Computed values

low-density non-crystalline InGaZnO4 (mass density 5.24 g/cm³), In atom (bonded to 6 O; 3.36 Å from the defect) (the higher in shift of 2 such) at an O vacancy holding two H (charge 0; as two H on metals; the missing O was bonded to 2 Ga and 1 Zn; nearest metals Ga at 1.9 Å, Zn at 2.1 Å, Ga at 2.2 Å, In at 3.4 Å and Ga at 3.7 Å) | DFT-r2SCAN (remark: not checked against measurements; a learned potential made the glass; with the core hole its sign may differ) | initial-state In 1s binding-energy shift (relative to its element's mean in the defect-free film): 0.14 eV | initial-state In 1s binding-energy shift (relative to the same atom without the defect): -0.03 eV
non-crystalline In-Ga oxide of metal composition In:Ga = 3:1, In atom (bonded to 4 O; to 6 O without the defect; 2.39 Å from the defect) at an O vacancy (charge +2; the missing O was bonded to 3 In and 1 Ga; nearest metals In at 2.4 Å, In at 2.4 Å, In at 2.7 Å, Ga at 3.0 Å and Ga at 3.5 Å) | DFT-r2SCAN (remark: not checked against measurements; a learned potential made the glass; includes a lasting rearrangement of the glass; without the cell's charged background, about 0.2 eV higher per unit of positive charge; with the core hole its sign may differ) | initial-state In 1s binding-energy shift (relative to its element's mean in the defect-free film): 0.45 eV | initial-state In 1s binding-energy shift (relative to the same atom without the defect): -0.16 eV
amorphous In-Ga-Zn oxide (In:Ga:Zn = 4:2:3), In atom (bonded to 5 O; 3.78 Å from the defect) at interstitial H (charge +1; as a hydroxyl; nearest metals Zn at 2.5 Å, In at 2.6 Å, Ga at 2.6 Å, In at 3.3 Å and Ga at 3.4 Å) | DFT-r2SCAN (remark: not checked against measurements; a learned potential made the glass; includes a lasting rearrangement of the glass; without the cell's charged background, about 0.2 eV higher per unit of positive charge; with the core hole its sign may differ) | initial-state In 1s binding-energy shift (relative to its element's mean in the defect-free film): 0.13 eV | initial-state In 1s binding-energy shift (relative to the same atom without the defect): -0.07 eV
amorphous oxide with a metal composition of In:Ga:Zn = 2:1:1, In atom (bonded to 6 O; 3.38 Å from the defect) at an O vacancy holding one H (charge +1; as H on metal; the missing O was bonded to 1 In, 1 Ga and 2 Zn; nearest metals In at 1.9 Å, Zn at 2.0 Å, Zn at 2.1 Å, Ga at 2.2 Å and Ga at 3.6 Å) | DFT-r2SCAN (remark: not checked against measurements; a learned potential made the glass; without the cell's charged background, about 0.2 eV higher per unit of positive charge; with the core hole its sign may differ) | initial-state In 1s binding-energy shift (relative to its element's mean in the defect-free film): -0.61 eV | initial-state In 1s binding-energy shift (relative to the same atom without the defect): 0.13 eV
non-crystalline In2O3, In atom (bonded to 5 O; 3.75 Å from the defect) at interstitial H (charge -1; as a hydroxyl; nearest metals In at 2.7 Å, In at 2.9 Å, In at 2.9 Å, In at 3.0 Å and In at 3.2 Å) | DFT-r2SCAN (remark: not checked against measurements; a learned potential made the glass; the structure isn't a minimum in HSE06; it may ionize in a larger cell; metals trap two of the electrons, and in HSE06 such forms are almost never as stable as charge +1; includes a lasting rearrangement of the glass; without the cell's charged background, about 0.2 eV higher per unit of positive charge; with the core hole its sign may differ) | initial-state In 1s binding-energy shift (relative to its element's mean in the defect-free film): 0.12 eV | initial-state In 1s binding-energy shift (relative to the same atom without the defect): 0.20 eV